Calculated properties

gas-phase dissociative electron attachment e⁻ + TeCl(NHtBu) → TeCl⁻ + NHtBu
functional: r2SCAN-D4//ωB97X-D3(BJ)
remark: not checked against measurements
Eth (thermochemical, 0 K): -0.14 eV

a shorted capacitor of polar (Pca21) ZrO2 (001) between O-ended IrO2(100) electrodes, 8 cation planes thick, rutile IrO2 strained to fit the film, single domain, polarization counted from cubic fluorite, polarized from bottom to top, with one O moved from the film's outermost layer into the electrode at the bottom interface, one per 80 Å², neutral cell, planes counted from the interface that the polarization points away from
functional: r2SCAN+rVV10
remark: not checked against measurements; an electrode reconstructed; the film didn't stay uniform, so its phase and any polarization are only the starting ones
layer-averaged cation Bader charge (cation layer 7): 2.67 e
layer-averaged cation Bader charge (cation layer 8): 2.65 e

Ta(CH3)3Cl2(ads) → Ta(CH3)2Cl2(ads) + CH3(ads) on TaSi2(10-12) (Si termination, Cl precoverage 7.9 nm⁻²), 1.53 nm² surface supercell
functional: optB88-vdW//rev-vdW-DF2
remark: the same calculation in rev-vdW-DF2 missed its lab check on clean surfaces' barriers; the surface itself rearranges; counts from the reactant's rearranged layer; the top may be too high, as its layer is in a higher form than the reactant's; may include a further rebuilding of the surface; DFT didn't follow the whole path
ETS relative to the gas-phase reactant: 0.31 eV

TiSi (titanium monosilicide) (space group No. 62), vacancy-mediated copper diffusion, Si-site substitution plus Si vacancy, b < c < a cell convention
functional: optB86b-vdW on r2SCAN geometries
remark: not checked against measurements; an upper bound; activation energies built on it missed their lab check
Em along [010]: 2.77 eV
upper limit on the migration energy for diffusion in all three dimensions: 2.81 eV

ZrCl4 on a Ge(100)-(2×1) slab whose dimers each hold one SH and one H, with all SH on the same side of the row, non-dissociative adsorption, θ = 0.78 nm⁻²
functional: HSE06-D3//r2SCAN+rVV10
remark: not checked against measurements
Ead (negative values indicate attraction to the surface): -1.13 eV

regular Al–O bond near the Al2O3/Si(001) interface, 1.8 Å into the amorphous Al2O3 from interface 1, the upper (001) face of Si against Al2O3, total charge 0, reaction: Al-O + H2O → Al-OH + H-O
functional: HISS + transition-state theory with a kT/h prefactor
remark: one path at one site in one model; an end point may not be fully relaxed; more than one step, with one saddle converged; not checked against measurements
log10(k_rev/s⁻¹) with zero-point energy correction at 125 °C: 2.5
log10(k_rev/s⁻¹) with zero-point energy correction at 400 °C: 7.0

zincblende Ge0.5Si0.5, tungsten dopant on a silicon site (W_Si), ordered cell, 1 × 10²⁰ defects per cm³, each with charge -1 and 1 unpaired spin, no phonon scattering by free carriers
functional: HSE06 (partly with r2SCAN force constants) + T-matrix and Boltzmann transport
remark: the same calculation in r2SCAN missed its lab check on dopants that give free carriers; leaves out scattering by the defect's spin or reorientation; from a small supercell, whose images affect the defect strongly; the real, disordered material conducts heat much less well; the force constants are rough
300 K lattice thermal conductivity with phonon MFPs boundary-limited to 20 nm: 7.30 W m⁻¹ K⁻¹
300 K lattice thermal conductivity with phonon MFPs boundary-limited to 100 nm: 13.5 W m⁻¹ K⁻¹
300 K lattice thermal conductivity with phonon MFPs boundary-limited to 1000 nm: 20.8 W m⁻¹ K⁻¹

Mo (molybdenum) (space group No. 229), Ga replacing Mo at a ⟨100⟩ dislocation of edge character, slip vector ⟨100⟩ on (011), line sense along ⟨011⟩, one defect per 8.9 Å of dislocation length
functional: DFT (PBEsol)
distance between Ga and its closest neighboring atom at the core: 2.53 Å
Löwdin Q(Ga), core site: -0.86 e
distance of the lowest-energy site from the dislocation core centre: 1.6 Å
excess Voronoi volume of the lowest-energy site, evaluated in the undecorated dislocation core: -6.2 %

NbN (niobium nitride) (space group No. 187), diffusion of interstitial oxygen, parallel to [001], where diffusion is fastest, H2O and H2 partial pressures of 1 bar each, dilute-solution approximation, ignoring compound formation
functional: r2SCAN + harmonic transition-state theory
remark: not checked against measurements; a lower path may have been missed
log10 permeability in atoms/(m·s) at 100 °C: -59.5
log10 permeability in atoms/(m·s) at 400 °C: -24.0
log10 permeability in atoms/(m·s) at 800 °C: -7.3

amorphous Ga2O3, Ga atom (bonded to 4 O at 1.80 to 1.95 Å), defect-free, quenched sample 8
functional: HSE06 on r2SCAN geometries
remark: such values missed their lab check; a learned potential made the glass
C_Q(⁷¹Ga): 25.1 MHz

bare tetragonal SrTiO3(001), SrO-ended, ordered monolayer of the phosphonic acid C4H11O3P (R-PO(OH)2 → RPO3H* + H*, R = butyl, H* on a surface anion), Γ = 4.95 molecules nm⁻², 3/cell
functional: rev-vdW-DF2
remark: this kind of calculation missed its lab check; such tilts were far too large
tail tilt ⟨θ⟩ from the surface normal: 22.7 °

a-Nb2O5, reaction Nb-O + H2 → Nb-H + H-O of one molecule with one Nb-O bond, representative scissile bond of 1.86 Å, attacked Nb center 6-fold coordinated by O, departing O 2-fold by Nb with a bond angle of 145°
functional: r2SCAN on r2SCAN+rVV10 geometries
remark: the same calculation in r2SCAN+rVV10 missed its lab check on reaction energies; a learned potential made the glass; other bonds change too; the search is unsure in glasses with a metal; reducing the cations instead may be far more favourable; the attacked bond doesn't fully break
reaction energy relative to the gas-phase molecule and the pristine glass (negative = exothermic): 1.07 eV

TiB2 (titanium diboride) (space group No. 191), AlB2-type crystal, [2-1-10] shear loading on (0001), cell otherwise free to relax
functional: RPBE
remark: not checked against measurements
shear strain (engineering) at peak stress: 28 %

CH3CH(CH2)CH3* → CH3C(CH2)CH3* + H* on θ-CuAl2(101) (Al/Cu-terminated)
functional: harmonic transition-state theory on RPBE//rev-vdW-DF2
200 °C forward rate constant, log10(k/s⁻¹): 1.5
300 °C forward rate constant, log10(k/s⁻¹): 3.4
400 °C forward rate constant, log10(k/s⁻¹): 4.8
log10 kb (s⁻¹ per site, unit coverages) at 300 °C: 6.4

Pt(111) (clean surface), surface Pt atom (bonded to 2 H and 9 Pt; 0.1 Å above the adsorbate-free surface's top heavy atom) beside reacted SiH4 (split into SiH (on Pt) and 3 × H (on Pt)), at a coverage of 0.94/nm²
functional: r2SCAN on r2SCAN+rVV10 geometries
remark: other products may be lower
net Bader charge of the platinum atom in the ground state: -0.01 e
final-state partial charge on Pt from Bader analysis, including the charge of the core hole: 0.07 e

monoclinic zirconia, gallium-fluorine pair (Ga_Zr–F_O), charge -1, spin 1/2, on the O site with 3 Zr at a mean 2.09 Å, about C1 symmetry, nucleus: O with 1 Ga at 1.92 Å and 2 Zr at 2.01 to 2.11 Å, 1.92 Å from the atom with the most spin
functional: PBEsol on HSE06 geometries
remark: this charge is never the stable one
¹⁷O A_iso: -57.1 MHz
¹⁷O anisotropic hfi parameter (A∥ − a)/2: -6.77 MHz
¹⁷O NQCC: -1.96 MHz
∫(ρ↑ − ρ↓) dV over the atom's Voronoi cell: 0.051 electrons